Simulation summary

Crystal & Symmetry & System & Functional & Result \\
\hline
Al4VO7 & Cmcm, No. 63 & - & DFT-r2SCAN & a-axis length 12.79 Å; b 7.149 Å; cell length c 5.988 Å \\
Sc5Si3 & P6_3/mcm, No. 193 & Lu dopant on a Sc site (15-fold site), on 1 of 30 sublattice sites & DFT-r2SCAN & a-axis length 7.897 Å; cell length c 5.840 Å; average distance from the dopant site to its 15 nearest neighbors 3.270 Å; relative variation of the volume per atom 0.409 % \\
ordered In0.75Ga0.25Se & Pmm2, No. 25 & Hg dopant on a Ga site, on 1 of 4 sublattice sites & r2SCAN+D3(BJ) & a-axis length 3.990 Å; b 16.59 Å; cell length c 6.908 Å; average distance from the dopant site to its 4 nearest neighbors 2.674 Å; relative variation of the volume per atom 0.186 % \\
wurtzite-derived Mg2PN3 & - & Co dopant on a Mg site, on 1 of 12 sublattice sites & DFT-HSE06 & a-axis length 9.682 Å; b 5.628 Å; cell length c 4.721 Å; average distance from the dopant site to its 4 nearest neighbors 2.070 Å; relative variation of the volume per atom -0.233 % \\
PbAg2Br4 & C2/m, No. 12 & S dopant on a Br site (2-fold site), on 1 of 16 sublattice sites & DFT-r2SCAN & a-axis length 13.16 Å; b 4.494 Å; cell length c 7.522 Å; average distance from the dopant site to its 2 nearest neighbors 2.396 Å; relative variation of the volume per atom -1.872 % \\
ordered Sn0.5Ge0.5S0.25Te0.75 & R3m, No. 160 & - & DFT-r2SCAN & a-axis length 4.233 Å; cell length c 44.39 Å \\
Ni4SrO8 & R-3m, No. 166 & Co dopant on a Ni site (site 1 of 2), x_Co = 6.25% & DFT-PBEsol & a-axis length 5.644 Å; cell length c 17.52 Å; average distance from the dopant site to its 6 nearest neighbors 1.881 Å; relative variation of the volume per atom -0.524 % \\
AlZnAgSe3 & P1, No. 1 & - & DFT-HSE06 & a-axis length 13.60 Å; b 4.012 Å; cell length c 5.939 Å; ρ 4.980 g cm⁻³; mean nearest-neighbour distance 2.436 Å; average distance between Al and its 4 nearest neighbours 2.414 Å \\
Ge4Si9C & Cm, No. 8 & - & DFT-r2SCAN & a-axis length 16.43 Å; b 3.780 Å; cell length c 9.271 Å; ρ 3.452 g cm⁻³; mean nearest-neighbour distance 2.247 Å; β (conventional cell) 111.9 degrees \\
CrFeSi & F-43m & In substituting for Si, 1 in 16 & DFT-r2SCAN & a-axis length 5.338 Å; average distance from the dopant site to its 4 nearest neighbors 2.463 Å; relative variation of the volume per atom 1.506 % \\
Al3ZnSc2 & R-3m, No. 166 & - & DFT-r2SCAN & a-axis length 5.346 Å; cell length c 12.79 Å; ρ 3.719 g cm⁻³; mean nearest-neighbour distance 2.781 Å; average distance between Sc and its 16 nearest neighbours 3.144 Å \\
Sn4AgSb5 & I4/mmm, No. 139 & - & DFT-r2SCAN & a-axis length 4.297 Å; cell length c 30.16 Å \\
Ag2GeS3 & Cmc2_1, No. 36 & Bi dopant on a Ge site, on 1 of 6 sublattice sites & DFT-r2SCAN & a-axis length 11.76 Å; b 6.954 Å; cell length c 6.678 Å; average distance from the dopant site to its 4 nearest neighbors 2.649 Å; relative variation of the volume per atom 1.618 % \\
ordered W0.5Mo0.5SeTe & C2/m, No. 12 & - & HSE06+D3 & a-axis length 27.83 Å; b 3.376 Å; cell length c 5.849 Å; ρ 8.568 g cm⁻³; mean nearest-neighbour distance 2.575 Å; β (conventional cell) 102.1 degrees \\
ordered LaPd2Sb1.5As0.5 & P-4m2, No. 115 & - & DFT-r2SCAN & a-axis length 4.655 Å; cell length c 10.25 Å \\
B20 FeSi & - & Sn dopant on a Fe site, x_Sn = 12.5% & DFT-PBEsol & a-axis length 4.511 Å; average distance from the dopant site to its 13 nearest neighbors 2.646 Å; relative variation of the volume per atom 7.480 % \\